Simulation summary

At the DFT-PBEsol level, Pd$_{3}$Cu (Cmmm, No. 65) ((001) plane strained biaxially by -0.8%) shows an atomic volume of 13.8 Å³ per atom. At the DFT-PBEsol level, GeSi3O8 (P321) (P321 order with 12% unlike pairs) shows an energy relative to the P3 ordering of -4.597 meV/atom.